When Rh thermal ALD on Rh(211) with Rh(CH2CHCH2)3 as the precursor and HCOOH as the co-reactant (doses: 10 Pa for 2 s then 100 Pa for 10 s, with 5 s purges) is calculated with a mean-field microkinetic model on r²SCAN+rVV10//rev-vdW-DF2 (worse than guessing on published processes) (remark: this model missed its lab check; every site acts as a step edge in the model; the precursor already loosens a ligand as it lands; the model has no sink for the precursor's carbon, so any that stays limits growth; the slab's lower magnetic state isn't used; self-limited growth), the net Rh loading per cycle at T = 400 °C is 1.8 atoms/nm².